First-principles data

1. Sc_Mg + V_Mg co-doped rocksalt MgO (4 and 2 per 16 f.u.), lowest-energy config. found, stress = 0, SG C2/m, pseudocubic a ≤ b ≤ c: DFT (PBEsol) (remark: the same calculation in PBEsol on the r2SCAN+rVV10 structure missed its lab check) high-frequency dielectric constant along a 3.67, high-frequency dielectric constant along b 3.67, clamped-ion dielectric constant in the c direction 3.68
2. Ge(100)-(2×1):H (one H on each dimer atom) with 6.3 H per nm² replaced by F, removal of one surface atom as GeF2(g), simulation cell with a 1.28 nm² cross-section parallel to the surface: RPBE//r2SCAN+rVV10 (remark: not checked against measurements; an upper bound) energy cost of removal at the easiest site found, with any ligands abstracted from the surface 1.34 eV
3. the aqueous equilibrium [Bi(C4H4O6)(H2O)5]⁺ ⇌ [Bi(C4H3O6)(H2O)3] + 2 H2O + H⁺, ligand, in any protonation state: L-tartrate: ωB97M-V/SMD//B3LYP-D4 with 12 explicit outer waters (remark: this method missed its lab check; the method's mean absolute error on like measurements is 1.6 log units) pK_a at 25 °C 2.3, Δ_rG⦵(25 °C) 12.9 kJ mol⁻¹
4. O vacancy near the SiO2-on-Si(001) interface after H addition to the defect, at a depth of 0.5 Å in amorphous SiO2 from interface 1: r2SCAN meta-GGA (remark: one site in one model; one charge is only metastable; the passivant doesn't stay bonded at the defect; its rebonding leaves an atom further out short of a bond; the same calculation in HSE06 missed its lab check) +3/+2 trap level above the silicon valence band edge -0.26 eV, +3/+1 trap level above the silicon valence band edge -1.68 eV, +2/+1 trap level above the silicon valence band edge -3.09 eV